crystal, space group, system, experiment, theory, VBM depth below vacuum [eV]
PbS, P63mc, "(11-20) surface, 6.2 Å film", PbS (Fm-3m): ionisation energy 5 eV (photoemission threshold), HSE06@PBE, 5.5